According to RPBE//rev-vdW-DF2, the reaction (CH3)3CNH2* → (CH3)3CNH* + H* on Mo(110) precovered with 1.7 PhEt per nm² (1.75 nm² cell, PhEt: ethylbenzene) (remark: the barrier may be too high, as the path starts above the reactants' lowest state; the layer rearranges into a higher form than its reference, and a lower one may exist; the search may have missed a lower arrangement of the layer; the clean surface's cell may differ in width) has an energy of the transition state less that on the clean surface, both relative to the gas of 0.72 eV.

At the PBEsol + harmonic transition-state theory on rescaled r2SCAN geometries and vibrations level, P migration by the interstitial mechanism in Ni2Al3 (space group P-3m1) (at rest P takes a site of Al and pushes that atom out, in the fastest direction, within the (001) plane, under 1 bar each of PH3 and H2, as if the solution stayed dilute and no compound formed) (remark: not checked against measurements; one saddle of the network is mostly a move of host atoms, with an assumed prefactor) shows a log10 of the permeability in atoms/(m s) (100 °C) of 5.1 and a log10 of the permeability in atoms/(m s) (400 °C) of 13.2.

According to r2SCAN+rVV10, the band of the antisymmetric deformation of CH3 bonded to N (mixed with the bend of CH bonded to two C and Hf; 12 modes per cell) at the reacting site after the step HfCp(NMe2)3 → Hf(C5H5)(NMe2)2* + NMe2* on unpassivated Si(100) reconstructed into asymmetric dimers with p(2×2) periodicity (1.2 nm² cell) (remark: the product may have lower forms) has a harmonic wavenumber of the band's lowest mode of 1434 cm-1 and a harmonic wavenumber of the band's highest mode of 1496 cm-1.

At the HISS level, a regular Si-O bond near the interface of Si4O5N2 on Si(001) (1.4 Å into the amorphous Si4O5N2 from interface 1, total charge 0, reaction: among the atoms of Si-O + H2, a step that breaks H-H and forms Si-H and O-H) (remark: one path at one site in one model; the products have a lower arrangement; not checked against measurements) shows a reaction energy (final less initial state) of 1.53 eV.

According to PBE0-D3(BJ)//ωB97X-D3(BJ), the gas-phase ion-pair formation e⁻ + LaCl2(OtBu) → LaCl(OtBu)⁺ + Cl⁻ + e⁻ (remark: not checked against measurements) has a thermochemical threshold energy at 0 K of 6.90 eV.

At the r2SCAN meta-GGA level, a freestanding 0.43 nm thick membrane with (111) surface orientation, made of cubic OsAl (space group Pm-3m) (5 atomic layers, both faces Al-terminated, 300 K, current along [10-1], by projection on atomic spheres) (remark: magnetic here, unlike the bulk, perhaps spuriously; functionals differ widely on its moments) shows a share of the ballistic conductance (layer 1 from the top, Al) of 3.7 %, a share of the ballistic conductance (layer 2 from the top, Os) of 45.0 % and a share of the ballistic conductance (layer 3 from the top, Al) of 2.6 %.

According to r2SCAN meta-GGA, a Ga atom (with a share of the trapped electrons; neighbours O at 1.89, 1.98 and 2.00 Å; nearest metal Zn at 2.54 Å; 2.34 Å from the defect) at interstitial H (charge -1; as a hydroxyl; nearest metals Zn at 2.3 Å, Ga at 2.3 Å, Ga at 2.4 Å, Ga at 2.7 Å and Ga at 3.0 Å) in a-GaZnO (Ga:Zn = 5:1) (remark: such values missed their lab check; a learned potential made the glass; metals trap two of the electrons; includes a lasting rearrangement of the glass) has a quadrupole coupling C_Q of ⁷¹Ga of 42.3 MHz and a field-gradient asymmetry η of 0.23.

At the ωB97X-D3(BJ) level, the gas-phase abstraction MoO2(acac)2 + OH → MoO2(CH3C(O)CHC(CH2)O)(acac) + H2O (acac: acetylacetonate) shows a C-H distance (reacting bond in the first reactant) of 1.10 Å, a C-H Mayer bond order (reacting bond in the first reactant) of 0.95, a Hirshfeld charge on the Mo in the first reactant of 0.93 e and a Hirshfeld charge on the C at the reaction site in the first reactant of -0.11 e.

According to harmonic transition-state theory on RPBE//rev-vdW-DF2, the reaction Cu(P(CH3)3)(Cp)* → Cu(cyclo[CCHCHCHCH])(P(CH3)3)* + H* on Al/Cu-terminated θ-CuAl2(101) (remark: a bond is so stretched that an adsorbate may be little more than its pieces) has a log10 of the forward rate constant in s⁻¹ (200 °C) of 1.8, a log10 of the forward rate constant in s⁻¹ (300 °C) of 3.8 and a log10 of the forward rate constant in s⁻¹ (400 °C) of 5.2.

According to HSE06 hybrid DFT, a ruthenium dopant on a tin site in rutile stannic oxide (space group P42/mnm) (net spin 3 μB at charge +1 and 2 μB at charge 0) has a transition level above valence band (+1/0) of 1.36 eV and a transition level below conduction band (+1/0) of 1.50 eV.

At the r2SCAN ΔSCF on r2SCAN+rVV10 geometries level, a surface O atom (bonded to In, and to Cl of the adsorbate; 0.8 Å above the adsorbate-free surface's top heavy atom) beside reacted ClF3 (split into ClF2 (on In and O) and F (on In)) on clean bixbyite In2O3(111) surface (coverage 0.56 per nm²) (remark: its lab check passed, but had no case like this; other products may be lower) shows an initial-state part of the O 1s shift (relative to the substrate's own line) of 2.13 eV.

At the r2SCAN on r2SCAN+rVV10 geometries level, a Ta atom (in Br5Ta; bonded to 5 Br, and to O of the surface) of reacted TaBr5 (turned into Br5HOTa (with OH from the slab, with no bond to the surface)) on hydroxylated (0001) surface of α-Al2O3 with a bridging OH density of 15.3 nm⁻² (coverage 0.73 per nm²) (remark: other products may be lower; less sure, as electrons probably drifted into a level that the hole pulls down) shows a Bader charge of Ta (with the core hole, counting its charge) of 2.06 e and an adsorbate's gain of Bader electrons with the core hole (which overstates the charge transfer) of 0.31.

At the LAK on r2SCAN geometries level, an O atom (bonded to 1 In and 2 Ga; 2.15 Å from the defect) at interstitial H (charge +1; as a hydroxyl; nearest metals In at 2.6 Å, Ga at 2.7 Å, In at 2.7 Å, In at 2.8 Å and In at 2.8 Å) in amorphous indium gallium zinc oxide with an atomic ratio of In:Ga:Zn = 3:1:1 (remark: such values missed their lab check; a learned potential made the glass) shows a quadrupole coupling C_Q of ¹⁷O of 5.43 MHz.

According to r2SCAN meta-GGA, the carbon-hydrogen pair (C_B–H_i) in c-boron nitride (charge 0, C3v symmetry, atom: the defect's H, with 1 C and 1 N as neighbours) has a bond angle C-H-N of 179 degrees.

At the binary-encounter-Bethe (BEB) theory on G0W0 levels//ωB97X-D3(BJ) level, gaseous RhCp(thf) (name: (cyclopentadienyl)(tetrahydrofuran)rhodium) (remark: not checked against measurements) shows a total electron-impact ionization cross section at 8 eV of 0.957 Å², a total electron-impact ionization cross section at 10 eV of 2.79 Å², a total electron-impact ionization cross section at 12 eV of 4.72 Å², a total electron-impact ionization cross section at 15 eV of 8.65 Å², a total electron-impact ionization cross section at 20 eV of 15.5 Å² and a total electron-impact ionization cross section at 30 eV of 25.4 Å².

At the r2SCAN+rVV10 level, a neutral N atom on Sb's site in clean AlSb(110) (1.61 nm² cell) shows a mean length of the N atom's bonds to the host (in the top atomic layer) of 1.86 Å, a mean length of the N atom's bonds to the host (in the second atomic layer) of 2.00 Å, a mean length of the N atom's bonds to the host (in the third atomic layer) of 2.02 Å, a mean length of the N atom's bonds to the host (in the fourth atomic layer) of 2.03 Å and a mean length of the N atom's bonds to the host (in the sixth atomic layer) of 2.04 Å.

According to r2SCAN meta-GGA, a barium dopant on a gallium site in cubic Ga3AlP4 (space group P-43m) (an ordered alloy) has a Bader charge of the Ba atom (defect charge +1) of 1.30 e, a Bader charge of the Ba atom (defect charge 0) of 1.30 e and a Bader charge of the Ba atom (defect charge -1) of 1.29 e.

According to ωB97X-D3(BJ), the transition structure for formation of WH3Cl3 and SiH3Cl via gas-phase ligand exchange of WH2Cl4 with SiH4 (singlet path) has a Si-Cl distance (forming bond) of 2.62 Å and a Si-Cl Mayer bond order (forming bond) of 0.34.

According to LAK on r2SCAN geometries, an O atom (bonded to 2 Ga; to 3 Ga without the defect; 3.00 Å from the defect) at an O vacancy holding two H (charge +2; as one H on metal and a hydroxyl; the missing O was bonded to 3 Ga; nearest metals Ga at 1.8 Å, Ga at 1.9 Å, Ga at 2.3 Å, Ga at 3.0 Å and Ga at 3.7 Å) in non-crystalline Ga2O3 (remark: such values missed their lab check; a learned potential made the glass) has a quadrupole coupling C_Q of ¹⁷O of 4.27 MHz.

According to HSE06 hybrid DFT, the silicon-hydrogen pair (Si_Hf–H_i) in tetragonal hafnium orthosilicate (HfSiO4) (space group I41/amd) (in its lowest form at each charge) (remark: not checked against measurements) has a lowest principal value of the elastic dipole (positive if it expands the crystal) (charge -1, Fermi level at the valence band top) of 8.1 eV, a middle principal value of the elastic dipole (positive if it expands the crystal) (charge -1, Fermi level at the valence band top) of 13.7 eV and a highest principal value of the elastic dipole (positive if it expands the crystal) (charge -1, Fermi level at the valence band top) of 17.5 eV.

At the GGA-PBEsol level, substitutional P (for Si) at the B20-CoSi/WC-TaN (001)/(0001) coincidence interface, TaN Ta-terminated (one solute atom per 1.54 nm², matched at 8:21 surface cells, rotated by 0°, TaN strained by -0.5% and -1.5%) (remark: not checked against measurements; an idealized interface, with no sites tried inside the TaN; the interface was relaxed in a higher electronic state) shows a segregation energy from a substitutional site in bulk CoSi (negative if bound) (most stable site) of -0.86 eV.

According to LDA on PBEsol geometries, bromine atoms randomly occupying ruthenium lattice sites in hexagonal ruthenium metal (Ru) (space group P63/mmc) (3.1 per 100 lattice sites) has a density of states at the Fermi level of 0.82 states/(eV atom).

At the detailed balance with unit sticking on rev-vdW-DF2 level, Al(CH3CH(CH2)CH3)2(acac) adsorbed on Al-terminated NiAl(100) (acac: acetylacetonate) (remark: this method missed its lab check on binding energies) shows a log10 of the desorption rate constant in s⁻¹ (200 °C) of -15.5, a log10 of the desorption rate constant in s⁻¹ (300 °C) of -9.1 and a log10 of the desorption rate constant in s⁻¹ (400 °C) of -4.6.

According to r2SCAN on r2SCAN+rVV10 geometries, the reaction Ta-O + CH3OH → Ta-OCH3 + H-O of one molecule with one Ta-O bond in glassy Ta2O5 (at one 1.97 Å bond picked for a low transition state and for a low product, with the attacked Ta bonded to 6 O, and the leaving O to 2 Ta at an angle of 171° to the bond) (remark: not checked against measurements; a learned potential made the glass; other bonds change too; the search is unsure in glasses with a metal) has an energy of the molecule beside the bond before it reacts (relative to the free gas and the empty glass) of 0.16 eV.

At the GGA-PBEsol level, randomly distributed Co vacancies in orthorhombic dicobalt silicide (Co2Si) (space group Pnma) (12.0 per 100 lattice sites, or 18% of the Co sites, begun with parallel moments) (remark: a cell changed shape, which a film might not allow) shows a shortest distance from Si to the nearest Si of 2.55 Å, a shortest distance from Si to the nearest Co of 2.16 Å and a shortest distance from Co to the nearest Co of 2.33 Å.

At the r2SCAN+rVV10//rev-vdW-DF2 level, SiH2I/Si-terminated TaSi2(10-12) with an Br precoverage of 7.9 nm⁻² (1.53 nm² cell) (remark: the same calculation in rev-vdW-DF2 missed its lab check on clean surfaces; the surface itself rearranges; the layer rearranges into a higher form than its reference, and a lower one may exist; an adsorbed state may be short-lived; the layer has a lower arrangement that the search missed; may include a further rebuilding of the surface) shows a formation energy (against SiH4(g), HI(g) and H2(g)) of -0.56 eV and a change in adsorption energy from the clean surface (positive if weaker) of 1.31 eV.

At the binary-encounter-Bethe (BEB) theory on G0W0 levels//ωB97X-D3(BJ) level, gaseous Ti(OMe)3(OSiMe3) (name: trimethoxo(trimethylsiloxo)titanium) (remark: not checked against measurements) shows an electron-impact ionization rate coefficient (Maxwellian electrons, kT = 2 eV) of 6.3e-16 m³/s, an electron-impact ionization rate coefficient (Maxwellian electrons, kT = 3 eV) of 5.7e-15 m³/s, an electron-impact ionization rate coefficient (Maxwellian electrons, kT = 5 eV) of 4e-14 m³/s and an electron-impact ionization rate coefficient (Maxwellian electrons, kT = 10 eV) of 2.2e-13 m³/s.

At the DFT-LDA level, polar orthorhombic Hf0.25Zr0.75O2 (space group 29) with a cation-site Si fraction of 6.25% (stress-free, one quasi-random Zr23Hf7Si2O64 cell, uniform polarization reversal with oxygen crossing the cation planes, through Pbcm) (remark: the same calculation in r2SCAN+rVV10 missed its lab check; a more distorted form of the stress-free polar phase is lower; real films switch at far lower fields) shows an intrinsic coercive field from the path's steepest slope (forward) of 19.8 MV/cm and an intrinsic coercive field from the path's steepest slope (backward) of 19.6 MV/cm.

At the r2SCAN meta-GGA level, an O atom (bonded to 2 Ga and 1 Zn; 2.68 Å from the defect) at an O vacancy holding two H (charge +2; as one H on metal and a hydroxyl; the missing O was bonded to 2 Ga and 1 Zn; nearest metals Ga at 1.8 Å, Ga at 1.9 Å, Zn at 2.6 Å, Zn at 3.2 Å and Ga at 3.4 Å) in amorphous indium gallium zinc oxide with an atomic ratio of In:Ga:Zn = 1:3:6 (remark: not checked against measurements; a learned potential made the glass; without the cell's charged background, about 0.2 eV higher per unit of positive charge; with the core hole its sign may differ) shows an initial-state O 1s binding-energy shift (relative to its element's mean in the defect-free film) of 0.71 eV and an initial-state O 1s binding-energy shift (relative to the same atom without the defect) of 0.34 eV.

According to HSE06 hybrid DFT, Mg on Hf's site next to Mg on Hf's site in HfO2 (space group Pca21) (charge -1, spin 1/2, about C1 symmetry, nucleus: O with 1 O at 1.33 Å, 2 Mg at 2.25 to 2.30 Å and 1 Hf at 2.50 Å, 1.33 Å from the atom with the most spin) (remark: this charge is never the stable one; the electron may be partly the host's own) has a principal ¹⁷O hyperfine value (smallest in size) of 41.6 MHz, a principal ¹⁷O hyperfine value (middle in size) of 44.9 MHz, a principal ¹⁷O hyperfine value (largest in size) of -182 MHz and a core-polarization part of the isotropic ¹⁷O hyperfine coupling of 60.8 MHz.

At the r2SCAN meta-GGA level, P-4m2 Si3Ge with 3.8×10²⁰ Pb atoms/cm³ occupying 3.12% of the Ge positions (ordered alloy, periodic array of neutral dopants, at the undoped r2SCAN lattice, no spin-orbit coupling) (remark: not checked against measurements) shows a dopant scattering potential for electrons (rms matrix element times cell volume, between states 0.57 Å⁻¹ apart and 0.21 eV from the band edge) of 17 eV Å³.

At the r2SCAN-D4//ωB97X-D3(BJ) level, an intermediate of the gas-phase ligand exchange Cu(P(CH3)3)(acac) + Al(CH3)3 → Cu(P(CH3)3)(CH3) + Al(acac)(CH3)2 (singlet, with both the old and the new bonds, off the path; acac: acetylacetonate) (remark: not checked against measurements) shows an enthalpy at 298 K relative to the separated reactants of -118.9 kJ/mol.